Simulation summary

crystal, case, functional, remark, permittivity between fields of ±1 MV/cm (along b), polarization induced by 1 MV/cm (along b) [μC/cm²], energy density stored at 1 MV/cm (along b) [J/cm³]
anatase TiO₂ supercell of 8 formula units with 4 Ga and 4 Ta substituting for Ti, "lowest-energy arrangement identified, zero stress, space group P2/c, ideal anatase setting with a ≤ b, monodomain, clamped (constant-strain) response at 0 K", r²SCAN+rVV10 with PBEsol's Born charges and ε∞, this method missed its lab check, 14.4, 1.19, 0.59